Relaxed structures from a DFT study of Sb on Ta's site at the 1/2⟨111⟩ edge dislocation in Ta (Im-3m)

They can include metastable forms and reference structures, such as a clean host or a free molecule. Learned potentials proposed many of the starting structures, and made any amorphous part.

The defect in the dipole's cell (SbTa413), relaxed in PBEsol with the first 233 atoms held:
414
Lattice="32.7401 0 0 0.522 27.8847 -2.6796 0 0 8.0389" pbc="T T T"
Ta 11.855 17.828 -1.352
Ta 6.124 22.392 -1.351
Ta 9.01 22.459 -1.354
Ta 11.891 22.471 -1.352
Ta 3.021 26.77 -1.357
Ta 6.016 26.922 -1.368
Ta 8.977 27.024 -1.365
Ta 6.289 17.736 -1.341
Ta 9.064 17.816 -1.35
Ta 11.919 27.045 -1.347
Ta 14.866 26.98 -1.337
Ta 6.184 5.792 -0.051
Ta 9.29 5.956 -0.074
Ta 5.526 10.532 -0.064
Ta 8.22 10.731 -0.057
Ta 0.45 1.016 0.001
Ta 18.372 1.148 -0.014
Ta 3.452 1.175 -0.011
Ta 6.456 1.334 -0.024
Ta 15.372 1.312 -0.002
Ta 9.433 1.44 -0.022
Ta 12.394 1.43 0
Ta 24.4 5.441 -0.013
Ta 27.278 5.415 -0.011
Ta 30.16 5.448 -0.01
Ta 0.31 5.53 -0.017
Ta 21.514 5.519 -0.007
Ta 3.221 5.647 -0.031
Ta 18.609 5.633 0.006
Ta 15.654 5.775 0.022
Ta 32.836 10.195 -0.029
Ta 2.827 10.346 -0.049
Ta 16.301 10.52 0.037
Ta 13.612 10.721 0.035
Ta 10.917 10.816 -0.008
Ta 5.425 15.317 -0.012
Ta 8.166 15.443 -0.017
Ta 13.68 15.44 -0.005
Ta 10.923 15.487 -0.01
Ta 5.278 20.05 0.007
Ta 8.097 20.133 -0.005
Ta 13.757 20.134 -0.019
Ta 10.927 20.164 -0.012
Ta 5.075 24.625 -0.025
Ta 8.014 24.724 -0.022
Ta 13.852 24.733 -0.004
Ta 10.933 24.766 -0.014
Ta 12.561 5.95 0.053
Ta 7.46 8.271 1.176
Ta 10.058 8.4 1.231
Ta 26.304 3.124 1.326
Ta 29.222 3.143 1.336
Ta 23.382 3.18 1.318
Ta 32.152 3.226 1.341
Ta 20.44 3.291 1.316
Ta 2.375 3.358 1.334
Ta 17.459 3.445 1.331
Ta 5.379 3.523 1.317
Ta 14.437 3.62 1.349
Ta 8.407 3.675 1.308
Ta 11.422 3.705 1.332
Ta 26.337 7.727 1.329
Ta 29.168 7.74 1.324
Ta 23.509 7.775 1.338
Ta 31.992 7.807 1.313
Ta 2.052 7.918 1.29
Ta 4.8 8.064 1.252
Ta 4.556 12.866 1.307
Ta 7.261 13.045 1.297
Ta 10 13.134 1.318
Ta 7.211 17.77 1.335
Ta 9.994 17.827 1.328
Ta 12.784 17.816 1.326
Ta 4.193 22.325 1.336
Ta 7.087 22.419 1.327
Ta 9.971 22.469 1.326
Ta 12.85 22.462 1.329
Ta 4.022 26.824 1.318
Ta 15.854 26.941 1.343
Ta 7.006 26.964 1.311
Ta 9.959 27.041 1.319
Ta 12.899 27.032 1.338
Ta 20.7 7.869 1.353
Ta 17.931 8 1.388
Ta 15.235 8.176 1.435
Ta 15.479 12.982 1.357
Ta 12.756 13.113 1.352
Ta 4.455 17.65 1.35
Ta 12.629 8.385 1.503
Ta 4.202 5.692 2.644
Ta 7.202 5.856 2.614
Ta 10.363 5.958 2.646
Ta 1.011 10.242 2.645
Ta 3.728 10.404 2.624
Ta 6.424 10.602 2.617
Ta 9.121 10.777 2.63
Ta 1.449 1.067 2.677
Ta 4.454 1.229 2.664
Ta 16.371 1.258 2.674
Ta 7.45 1.376 2.654
Ta 13.385 1.398 2.68
Ta 10.42 1.453 2.664
Ta 25.359 5.426 2.667
Ta 28.238 5.42 2.67
Ta 22.477 5.488 2.669
Ta 31.122 5.47 2.668
Ta 1.277 5.566 2.659
Ta 19.581 5.592 2.681
Ta 16.645 5.724 2.694
Ta 13.601 5.907 2.734
Ta 17.199 10.456 2.713
Ta 14.51 10.66 2.716
Ta 11.815 10.803 2.696
Ta 3.613 15.205 2.676
Ta 6.336 15.366 2.664
Ta 14.595 15.405 2.675
Ta 9.084 15.467 2.664
Ta 11.843 15.481 2.672
Ta 6.216 20.083 2.682
Ta 9.04 20.15 2.671
Ta 11.871 20.161 2.666
Ta 3.096 24.533 2.661
Ta 6.058 24.664 2.655
Ta 8.988 24.746 2.66
Ta 14.828 24.707 2.678
Ta 11.906 24.763 2.67
Ta 8.321 8.349 3.827
Ta 5.696 8.124 3.917
Ta 27.276 3.122 4.009
Ta 21.424 3.248 3.995
Ta 24.357 3.154 4
Ta 30.196 3.165 4.017
Ta 0.395 3.265 4.02
Ta 3.371 3.411 4.008
Ta 18.457 3.39 4.005
Ta 6.389 3.582 3.99
Ta 15.448 3.561 4.022
Ta 9.412 3.696 3.997
Ta 12.428 3.689 4.02
Ta 27.281 7.724 4.008
Ta 0.189 7.84 3.988
Ta 21.633 7.833 4.026
Ta 24.45 7.754 4.015
Ta 30.111 7.757 4.001
Ta 2.975 7.963 3.957
Ta 10.906 8.393 4.021
Ta 2.755 12.745 3.994
Ta 5.456 12.93 3.983
Ta 8.17 13.087 3.979
Ta 10.92 13.139 4.009
Ta 13.668 13.081 4.038
Ta 5.37 17.695 4.024
Ta 8.136 17.797 4.011
Ta 10.925 17.831 4.008
Ta 13.711 17.797 4.004
Ta 5.159 22.36 4.012
Ta 8.049 22.442 4.005
Ta 13.809 22.446 4.009
Ta 10.931 22.473 4.006
Ta 2.019 26.716 4.007
Ta 5.021 26.875 3.994
Ta 16.845 26.896 4.022
Ta 7.993 26.998 3.992
Ta 10.939 27.048 4.005
Ta 13.882 27.01 4.021
Ta 18.849 7.953 4.055
Ta 16.126 8.109 4.093
Ta 13.497 8.335 4.184
Ta 17.372 1.202 5.349
Ta 5.456 1.284 5.339
Ta 8.444 1.413 5.335
Ta 26.318 5.417 5.347
Ta 29.198 5.43 5.35
Ta 23.439 5.462 5.347
Ta 32.085 5.498 5.346
Ta 2.246 5.605 5.333
Ta 5.189 5.74 5.317
Ta 8.249 5.922 5.276
Ta 1.921 10.292 5.318
Ta 4.627 10.466 5.299
Ta 7.32 10.672 5.3
Ta 10.018 10.806 5.327
Ta 7.25 15.409 5.342
Ta 10.004 15.482 5.346
Ta 12.814 20.15 5.343
Ta 9.983 20.16 5.349
Ta 4.088 24.581 5.337
Ta 7.038 24.697 5.336
Ta 9.961 24.76 5.342
Ta 32.195 0.968 5.363
Ta 2.45 1.121 5.352
Ta 11.407 1.449 5.353
Ta 14.378 1.357 5.36
Ta 20.549 5.554 5.356
Ta 17.63 5.677 5.368
Ta 14.644 5.837 5.394
Ta 11.507 5.959 5.377
Ta 18.097 10.394 5.388
Ta 15.404 10.589 5.397
Ta 12.712 10.77 5.39
Ta 4.518 15.263 5.351
Ta 12.762 15.465 5.354
Ta 4.345 20.013 5.374
Ta 7.156 20.11 5.358
Ta 12.879 24.753 5.352
Ta 9.189 8.391 6.52
Ta 3.892 8.011 6.624
Ta 6.586 8.191 6.572
Ta 25.331 3.135 6.682
Ta 28.249 3.129 6.692
Ta 22.405 3.211 6.675
Ta 31.172 3.193 6.699
Ta 1.382 3.31 6.697
Ta 19.451 3.338 6.679
Ta 4.373 3.466 6.682
Ta 16.456 3.501 6.696
Ta 7.401 3.637 6.664
Ta 10.419 3.708 6.684
Ta 13.432 3.663 6.708
Ta 25.393 7.737 6.691
Ta 28.225 7.728 6.686
Ta 22.569 7.802 6.701
Ta 31.052 7.78 6.677
Ta 1.123 7.877 6.66
Ta 19.771 7.909 6.722
Ta 3.656 12.804 6.67
Ta 6.357 12.991 6.659
Ta 14.575 13.037 6.719
Ta 9.083 13.117 6.666
Ta 11.839 13.132 6.7
Ta 17.023 8.051 6.76
Ta 14.357 8.252 6.83
Ta 11.758 8.401 6.805
Ta 25.486 17.111 -1.384
Ta 22.8 17.291 -1.396
Ta 20.097 17.483 -1.39
Ta 17.381 17.645 -1.372
Ta 14.631 17.768 -1.359
Ta 26.755 21.929 -1.353
Ta 23.583 22.03 -1.398
Ta 20.573 22.209 -1.37
Ta 17.651 22.337 -1.357
Ta 14.767 22.427 -1.352
Ta 26.801 26.431 -1.352
Ta 23.835 26.519 -1.368
Ta 20.845 26.683 -1.357
Ta 28.172 17.109 -1.316
Ta 30.879 17.231 -1.303
Ta 0.836 17.424 -1.307
Ta 3.546 17.597 -1.324
Ta 30.014 21.986 -1.296
Ta 33.041 22.155 -1.328
Ta 3.229 22.286 -1.339
Ta 29.77 26.484 -1.34
Ta 32.76 26.614 -1.347
Ta 17.844 26.846 -1.34
Ta 24.668 19.542 -0.238
Ta 22.055 19.768 -0.105
Ta 19.34 19.931 -0.061
Ta 27.268 0.84 -0.007
Ta 24.328 0.874 -0.026
Ta 30.215 0.893 0.002
Ta 21.369 0.988 -0.029
Ta 24.496 10.088 -0.005
Ta 27.284 10.056 -0.011
Ta 30.072 10.094 -0.014
Ta 21.731 10.189 0.004
Ta 18.999 10.335 0.022
Ta 27.299 14.722 -0.021
Ta 24.542 14.81 -0.025
Ta 30.034 14.813 0.022
Ta 21.819 14.955 -0.039
Ta 32.746 14.963 0.012
Ta 2.71 15.147 0
Ta 19.124 15.141 -0.022
Ta 16.415 15.309 -0.011
Ta 2.496 19.924 0.032
Ta 16.565 20.053 -0.034
Ta 25.777 24.182 -0.011
Ta 28.822 24.201 -0.007
Ta 22.766 24.315 -0.026
Ta 31.849 24.325 -0.001
Ta 2.108 24.485 -0.015
Ta 19.76 24.496 -0.006
Ta 16.787 24.641 0.002
Ta 27.267 19.499 0.062
Ta 32.514 19.768 0.061
Ta 29.864 19.565 0.154
Ta 26.363 12.401 1.331
Ta 29.124 12.427 1.338
Ta 23.61 12.478 1.324
Ta 31.87 12.527 1.333
Ta 20.882 12.623 1.332
Ta 1.852 12.687 1.319
Ta 18.178 12.794 1.345
Ta 26.392 17.037 1.293
Ta 23.676 17.224 1.286
Ta 20.998 17.422 1.287
Ta 18.289 17.591 1.299
Ta 15.551 17.734 1.316
Ta 24.594 21.96 1.258
Ta 28.03 21.959 1.331
Ta 1.282 22.202 1.347
Ta 21.552 22.158 1.301
Ta 18.622 22.301 1.317
Ta 15.727 22.402 1.325
Ta 27.787 26.432 1.341
Ta 24.829 26.476 1.316
Ta 30.765 26.524 1.34
Ta 21.846 26.621 1.318
Ta 1.023 26.667 1.33
Ta 18.843 26.792 1.335
Ta 29.075 17.142 1.377
Ta 31.782 17.29 1.373
Ta 1.737 17.486 1.368
Ta 31.066 22.054 1.364
Sb 25.51 19.445 2.526
Ta 22.844 19.706 2.538
Ta 22.726 14.905 2.641
Ta 20.198 19.881 2.621
Ta 17.487 20.016 2.643
Ta 23.788 24.242 2.637
Ta 28.248 0.847 2.677
Ta 22.359 0.942 2.651
Ta 25.31 0.851 2.659
Ta 31.203 0.929 2.684
Ta 19.373 1.094 2.661
Ta 22.65 10.148 2.68
Ta 25.424 10.069 2.671
Ta 28.214 10.061 2.669
Ta 30.996 10.124 2.662
Ta 19.905 10.284 2.694
Ta 25.454 14.76 2.654
Ta 28.205 14.764 2.681
Ta 30.939 14.852 2.7
Ta 0.906 15.026 2.687
Ta 20.023 15.079 2.652
Ta 17.319 15.254 2.666
Ta 0.67 19.827 2.732
Ta 3.419 19.97 2.703
Ta 14.692 20.112 2.658
Ta 26.804 24.158 2.676
Ta 29.823 24.226 2.682
Ta 20.755 24.437 2.668
Ta 32.846 24.378 2.675
Ta 17.77 24.598 2.68
Ta 28.173 19.508 2.81
Ta 30.774 19.636 2.789
Ta 24.529 12.442 4.001
Ta 27.286 12.4 4.011
Ta 30.042 12.452 4.016
Ta 21.789 12.57 4.005
Ta 32.781 12.575 4.009
Ta 19.078 12.734 4.02
Ta 16.379 12.919 4.033
Ta 24.57 17.122 3.993
Ta 27.303 17.077 4.022
Ta 21.883 17.36 3.966
Ta 2.641 17.544 4.041
Ta 19.187 17.532 3.981
Ta 16.466 17.691 3.992
Ta 25.721 21.943 3.982
Ta 22.545 22.1 3.97
Ta 32.044 22.109 4.046
Ta 2.258 22.243 4.025
Ta 19.583 22.26 4
Ta 16.688 22.373 4.005
Ta 25.817 26.449 3.995
Ta 28.774 26.453 4.023
Ta 22.847 26.562 3.993
Ta 31.754 26.561 4.016
Ta 19.843 26.736 4.009
Ta 29.986 17.178 4.051
Ta 32.68 17.356 4.055
Ta 28.952 21.941 4.066
Ta 23.829 19.627 5.151
Ta 26.288 0.839 5.345
Ta 23.345 0.901 5.332
Ta 20.374 1.035 5.335
Ta 26.354 10.057 5.349
Ta 29.143 10.074 5.348
Ta 31.918 10.156 5.337
Ta 23.623 14.82 5.338
Ta 26.368 14.76 5.343
Ta 20.92 15.02 5.326
Ta 18.221 15.196 5.342
Ta 26.453 19.488 5.297
Ta 21.161 19.828 5.278
Ta 18.418 19.976 5.322
Ta 15.629 20.086 5.334
Ta 24.79 24.221 5.337
Ta 27.793 24.174 5.349
Ta 1.11 24.429 5.35
Ta 21.765 24.376 5.343
Ta 29.23 0.867 5.36
Ta 23.571 10.117 5.357
Ta 20.815 10.232 5.368
Ta 29.124 14.783 5.377
Ta 31.844 14.905 5.376
Ta 1.807 15.086 5.363
Ta 15.504 15.359 5.352
Ta 1.581 19.876 5.403
Ta 30.827 24.265 5.365
Ta 18.761 24.548 5.356
Ta 15.804 24.678 5.361
Ta 29.027 19.509 5.505
Ta 31.63 19.704 5.453
Ta 25.445 12.423 6.685
Ta 28.206 12.405 6.693
Ta 22.699 12.518 6.685
Ta 30.957 12.487 6.694
Ta 0.947 12.63 6.684
Ta 19.979 12.68 6.695
Ta 17.278 12.855 6.708

The defect in the dipole's cell (SbTa413), relaxed in PBEsol with the first 229 atoms held:
414
Lattice="32.7401 0 0 0.522 27.8847 -2.6796 0 0 8.0389" pbc="T T T"
Ta 11.855 17.828 -1.352
Ta 14.636 17.769 -1.359
Ta 14.77 22.425 -1.352
Ta 9.01 22.459 -1.354
Ta 11.891 22.471 -1.352
Ta 6.016 26.922 -1.368
Ta 8.977 27.024 -1.365
Ta 6.289 17.736 -1.341
Ta 9.064 17.816 -1.35
Ta 11.919 27.045 -1.347
Ta 14.866 26.98 -1.337
Ta 6.184 5.792 -0.051
Ta 9.29 5.956 -0.074
Ta 5.526 10.532 -0.064
Ta 8.22 10.731 -0.057
Ta 6.456 1.334 -0.024
Ta 15.372 1.312 -0.002
Ta 9.433 1.44 -0.022
Ta 12.394 1.43 0
Ta 24.4 5.441 -0.013
Ta 30.16 5.448 -0.01
Ta 0.31 5.53 -0.017
Ta 21.514 5.519 -0.007
Ta 3.221 5.647 -0.031
Ta 18.609 5.633 0.006
Ta 15.654 5.775 0.022
Ta 24.496 10.09 -0.008
Ta 27.282 10.057 -0.012
Ta 30.071 10.093 -0.016
Ta 21.73 10.191 0.004
Ta 32.836 10.195 -0.029
Ta 2.827 10.346 -0.049
Ta 18.999 10.337 0.022
Ta 16.301 10.52 0.037
Ta 13.612 10.721 0.035
Ta 10.917 10.816 -0.008
Ta 5.425 15.317 -0.012
Ta 16.416 15.313 -0.011
Ta 8.166 15.443 -0.017
Ta 13.68 15.44 -0.005
Ta 10.923 15.487 -0.01
Ta 8.097 20.133 -0.005
Ta 13.757 20.134 -0.019
Ta 16.574 20.053 -0.031
Ta 10.927 20.164 -0.012
Ta 8.014 24.724 -0.022
Ta 13.852 24.733 -0.004
Ta 10.933 24.766 -0.014
Ta 12.561 5.95 0.053
Ta 7.46 8.271 1.176
Ta 10.058 8.4 1.231
Ta 20.44 3.291 1.316
Ta 2.375 3.358 1.334
Ta 17.459 3.445 1.331
Ta 5.379 3.523 1.317
Ta 14.437 3.62 1.349
Ta 8.407 3.675 1.308
Ta 11.422 3.705 1.332
Ta 26.337 7.727 1.329
Ta 29.168 7.74 1.324
Ta 23.509 7.775 1.338
Ta 31.992 7.807 1.313
Ta 2.052 7.918 1.29
Ta 4.8 8.064 1.252
Ta 20.884 12.626 1.33
Ta 1.853 12.686 1.319
Ta 18.179 12.797 1.345
Ta 4.556 12.866 1.307
Ta 7.261 13.045 1.297
Ta 10 13.134 1.318
Ta 15.557 17.735 1.316
Ta 7.211 17.77 1.335
Ta 9.994 17.827 1.328
Ta 12.784 17.816 1.326
Ta 7.087 22.419 1.327
Ta 15.732 22.398 1.326
Ta 9.971 22.469 1.326
Ta 12.85 22.462 1.329
Ta 15.854 26.941 1.343
Ta 7.006 26.964 1.311
Ta 9.959 27.041 1.319
Ta 12.899 27.032 1.338
Ta 20.7 7.869 1.353
Ta 17.931 8 1.388
Ta 15.235 8.176 1.435
Ta 15.479 12.982 1.357
Ta 12.756 13.113 1.352
Ta 12.629 8.385 1.503
Ta 4.202 5.692 2.644
Ta 7.202 5.856 2.614
Ta 10.363 5.958 2.646
Ta 1.011 10.242 2.645
Ta 3.728 10.404 2.624
Ta 6.424 10.602 2.617
Ta 9.121 10.777 2.63
Ta 4.454 1.229 2.664
Ta 16.371 1.258 2.674
Ta 7.45 1.376 2.654
Ta 13.385 1.398 2.68
Ta 10.42 1.453 2.664
Ta 25.359 5.426 2.667
Ta 22.477 5.488 2.669
Ta 31.122 5.47 2.668
Ta 1.277 5.566 2.659
Ta 19.581 5.592 2.681
Ta 16.645 5.724 2.694
Ta 13.601 5.907 2.734
Ta 25.423 10.071 2.669
Ta 28.213 10.061 2.667
Ta 30.996 10.12 2.661
Ta 22.649 10.151 2.679
Ta 19.905 10.285 2.695
Ta 17.199 10.456 2.713
Ta 14.51 10.66 2.716
Ta 11.815 10.803 2.696
Ta 17.322 15.259 2.665
Ta 6.336 15.366 2.664
Ta 14.595 15.405 2.675
Ta 9.084 15.467 2.664
Ta 11.843 15.481 2.672
Ta 9.04 20.15 2.671
Ta 14.699 20.112 2.657
Ta 11.871 20.161 2.666
Ta 8.988 24.746 2.66
Ta 14.828 24.707 2.678
Ta 11.906 24.763 2.67
Ta 8.321 8.349 3.827
Ta 5.696 8.124 3.917
Ta 3.371 3.411 4.008
Ta 18.457 3.39 4.005
Ta 6.389 3.582 3.99
Ta 15.448 3.561 4.022
Ta 9.412 3.696 3.997
Ta 12.428 3.689 4.02
Ta 27.281 7.724 4.008
Ta 0.189 7.84 3.988
Ta 21.633 7.833 4.026
Ta 24.45 7.754 4.015
Ta 30.111 7.757 4.001
Ta 2.975 7.963 3.957
Ta 10.906 8.393 4.021
Ta 2.755 12.745 3.994
Ta 19.079 12.739 4.021
Ta 5.456 12.93 3.983
Ta 16.379 12.921 4.033
Ta 8.17 13.087 3.979
Ta 10.92 13.139 4.009
Ta 13.668 13.081 4.038
Ta 16.476 17.695 3.991
Ta 8.136 17.797 4.011
Ta 10.925 17.831 4.008
Ta 13.711 17.797 4.004
Ta 8.049 22.442 4.005
Ta 13.809 22.446 4.009
Ta 10.931 22.473 4.006
Ta 16.845 26.896 4.022
Ta 7.993 26.998 3.992
Ta 10.939 27.048 4.005
Ta 13.882 27.01 4.021
Ta 18.849 7.953 4.055
Ta 16.126 8.109 4.093
Ta 13.497 8.335 4.184
Ta 17.372 1.202 5.349
Ta 5.456 1.284 5.339
Ta 8.444 1.413 5.335
Ta 29.198 5.43 5.35
Ta 23.439 5.462 5.347
Ta 32.085 5.498 5.346
Ta 2.246 5.605 5.333
Ta 5.189 5.74 5.317
Ta 8.249 5.922 5.276
Ta 26.352 10.06 5.348
Ta 29.143 10.073 5.346
Ta 31.918 10.155 5.336
Ta 1.921 10.292 5.318
Ta 4.627 10.466 5.299
Ta 7.32 10.672 5.3
Ta 10.018 10.806 5.327
Ta 18.225 15.203 5.339
Ta 7.25 15.409 5.342
Ta 10.004 15.482 5.346
Ta 12.814 20.15 5.343
Ta 15.638 20.085 5.333
Ta 9.983 20.16 5.349
Ta 7.038 24.697 5.336
Ta 9.961 24.76 5.342
Ta 11.407 1.449 5.353
Ta 14.378 1.357 5.36
Ta 20.549 5.554 5.356
Ta 17.63 5.677 5.368
Ta 14.644 5.837 5.394
Ta 11.507 5.959 5.377
Ta 23.571 10.117 5.355
Ta 20.815 10.236 5.369
Ta 18.097 10.394 5.388
Ta 15.404 10.589 5.397
Ta 12.712 10.77 5.39
Ta 4.518 15.263 5.351
Ta 15.508 15.362 5.352
Ta 12.762 15.465 5.354
Ta 7.156 20.11 5.358
Ta 15.805 24.675 5.359
Ta 12.879 24.753 5.352
Ta 9.189 8.391 6.52
Ta 3.892 8.011 6.624
Ta 6.586 8.191 6.572
Ta 1.382 3.31 6.697
Ta 19.451 3.338 6.679
Ta 4.373 3.466 6.682
Ta 16.456 3.501 6.696
Ta 7.401 3.637 6.664
Ta 10.419 3.708 6.684
Ta 13.432 3.663 6.708
Ta 25.393 7.737 6.691
Ta 28.225 7.728 6.686
Ta 22.569 7.802 6.701
Ta 31.052 7.78 6.677
Ta 1.123 7.877 6.66
Ta 19.771 7.909 6.722
Ta 19.98 12.682 6.695
Ta 3.656 12.804 6.67
Ta 17.279 12.858 6.708
Ta 6.357 12.991 6.659
Ta 14.575 13.037 6.719
Ta 9.083 13.117 6.666
Ta 11.839 13.132 6.7
Ta 17.023 8.051 6.76
Ta 14.357 8.252 6.83
Ta 11.758 8.401 6.805
Ta 25.499 17.118 -1.397
Ta 22.803 17.294 -1.398
Ta 20.111 17.488 -1.39
Ta 17.391 17.648 -1.371
Ta 26.585 21.927 -1.436
Ta 23.52 22.042 -1.386
Ta 20.561 22.208 -1.367
Ta 17.653 22.331 -1.359
Ta 6.126 22.392 -1.351
Ta 26.803 26.434 -1.35
Ta 23.819 26.529 -1.358
Ta 29.788 26.508 -1.372
Ta 32.763 26.606 -1.351
Ta 3.023 26.772 -1.36
Ta 28.187 17.093 -1.335
Ta 30.891 17.206 -1.309
Ta 0.846 17.413 -1.308
Ta 3.55 17.597 -1.324
Ta 30.02 21.966 -1.296
Ta 33.044 22.144 -1.329
Ta 3.232 22.285 -1.343
Ta 20.829 26.688 -1.349
Ta 17.837 26.848 -1.339
Ta 24.724 19.535 -0.181
Ta 27.318 19.528 -0.051
Ta 22.086 19.774 -0.08
Ta 19.36 19.927 -0.054
Ta 28.841 24.276 -0.066
Ta 27.271 0.837 -0.011
Ta 24.327 0.879 -0.019
Ta 30.219 0.894 -0.006
Ta 0.452 1.016 -0.004
Ta 21.362 0.993 -0.021
Ta 3.453 1.177 -0.012
Ta 18.369 1.152 -0.013
Ta 27.279 5.417 -0.011
Ta 24.542 14.802 -0.042
Ta 27.285 14.754 -0.015
Ta 30.034 14.802 0.016
Ta 21.83 14.964 -0.034
Ta 32.751 14.95 0.011
Ta 2.713 15.144 -0.001
Ta 19.127 15.144 -0.025
Ta 2.505 19.923 0.033
Ta 5.284 20.049 0.006
Ta 25.767 24.197 -0.012
Ta 22.748 24.323 -0.011
Ta 31.827 24.302 -0.017
Ta 2.102 24.482 -0.02
Ta 19.743 24.5 -0.005
Ta 5.076 24.627 -0.025
Ta 16.781 24.639 0.002
Ta 32.533 19.75 0.066
Ta 29.936 19.505 0.169
Ta 26.304 3.126 1.328
Ta 29.222 3.143 1.333
Ta 23.382 3.18 1.321
Ta 32.154 3.228 1.338
Ta 26.364 12.409 1.323
Ta 29.12 12.423 1.331
Ta 23.612 12.481 1.321
Ta 31.868 12.521 1.33
Ta 26.399 17.1 1.29
Ta 23.698 17.219 1.286
Ta 21.005 17.425 1.285
Ta 4.459 17.647 1.35
Ta 18.301 17.598 1.303
Ta 24.488 21.968 1.281
Sb 27.84 22.015 1.305
Ta 1.297 22.192 1.347
Ta 21.522 22.157 1.308
Ta 4.199 22.325 1.335
Ta 18.617 22.292 1.318
Ta 27.787 26.438 1.33
Ta 24.824 26.481 1.325
Ta 30.759 26.504 1.329
Ta 21.836 26.628 1.327
Ta 1.015 26.657 1.328
Ta 4.021 26.824 1.317
Ta 18.836 26.794 1.337
Ta 29.088 17.125 1.37
Ta 31.788 17.267 1.371
Ta 1.746 17.478 1.37
Ta 31.085 22.006 1.371
Ta 25.55 19.464 2.497
Ta 25.453 14.776 2.641
Ta 22.73 14.901 2.642
Ta 22.964 19.706 2.583
Ta 20.269 19.88 2.616
Ta 17.504 20.013 2.645
Ta 22.356 0.943 2.658
Ta 25.31 0.855 2.662
Ta 28.253 0.856 2.675
Ta 31.208 0.927 2.681
Ta 1.45 1.067 2.675
Ta 19.369 1.096 2.663
Ta 28.239 5.421 2.668
Ta 28.204 14.76 2.674
Ta 30.943 14.837 2.698
Ta 0.91 15.018 2.686
Ta 20.027 15.086 2.651
Ta 3.615 15.202 2.675
Ta 28.157 19.542 2.737
Ta 0.678 19.819 2.732
Ta 3.419 19.968 2.704
Ta 6.218 20.083 2.682
Ta 26.737 24.246 2.712
Ta 29.809 24.215 2.667
Ta 23.753 24.268 2.669
Ta 20.737 24.448 2.674
Ta 32.828 24.355 2.665
Ta 3.095 24.533 2.658
Ta 17.764 24.596 2.68
Ta 6.06 24.664 2.654
Ta 30.765 19.575 2.834
Ta 27.276 3.126 4.008
Ta 21.426 3.247 3.995
Ta 24.358 3.154 4.001
Ta 30.196 3.164 4.016
Ta 0.394 3.263 4.019
Ta 24.527 12.447 4
Ta 27.283 12.404 4.005
Ta 30.039 12.446 4.013
Ta 21.79 12.572 4.006
Ta 32.78 12.571 4.007
Ta 27.299 17.084 3.997
Ta 24.596 17.164 3.965
Ta 21.903 17.361 3.964
Ta 2.644 17.541 4.044
Ta 19.208 17.546 3.976
Ta 5.372 17.694 4.023
Ta 25.537 21.939 3.957
Ta 22.513 22.111 3.983
Ta 32.044 22.077 4.037
Ta 2.256 22.243 4.022
Ta 19.583 22.251 3.996
Ta 5.164 22.361 4.011
Ta 16.691 22.365 4.004
Ta 28.774 26.44 4.005
Ta 25.795 26.488 4.022
Ta 22.826 26.579 4.006
Ta 31.763 26.551 4.012
Ta 2.023 26.716 4.003
Ta 19.831 26.743 4.015
Ta 5.021 26.876 3.993
Ta 29.987 17.15 4.053
Ta 32.684 17.345 4.057
Ta 28.987 21.934 4.09
Ta 26.462 19.487 5.205
Ta 23.857 19.644 5.224
Ta 23.341 0.909 5.334
Ta 26.29 0.85 5.342
Ta 20.367 1.042 5.338
Ta 26.319 5.418 5.348
Ta 23.635 14.848 5.316
Ta 26.368 14.761 5.332
Ta 20.929 15.027 5.329
Ta 21.182 19.829 5.288
Ta 18.433 19.972 5.317
Ta 24.761 24.223 5.345
Ta 27.785 24.164 5.343
Ta 30.811 24.244 5.348
Ta 1.103 24.423 5.341
Ta 4.092 24.582 5.335
Ta 29.234 0.864 5.354
Ta 32.195 0.963 5.357
Ta 2.45 1.12 5.351
Ta 29.119 14.779 5.366
Ta 31.847 14.89 5.378
Ta 1.81 15.083 5.361
Ta 1.585 19.873 5.402
Ta 4.35 20.012 5.373
Ta 21.733 24.391 5.353
Ta 18.749 24.551 5.358
Ta 29.022 19.506 5.509
Ta 31.63 19.693 5.462
Ta 25.33 3.136 6.684
Ta 28.248 3.129 6.689
Ta 22.404 3.214 6.677
Ta 31.173 3.192 6.695
Ta 25.444 12.422 6.68
Ta 28.202 12.409 6.688
Ta 22.699 12.524 6.683
Ta 30.954 12.479 6.692
Ta 0.948 12.625 6.682
